Computed values

compound, system, theory, remark, BE(Br 3d5/2) relative to the Fermi edge with single-line experimental calibration [eV]
clean Ru(0001) surface, "Br atom (bonded to Si) of intact adsorbed SiBr4, adsorbed at an areal density of 0.99/nm²", r²SCAN ΔSCF on r²SCAN+rVV10 geometries, "its lab check passed, but had no case like this; at best metastable, as a reacted form is lower; a charge-transfer final state, so the main line may lie higher", 70.00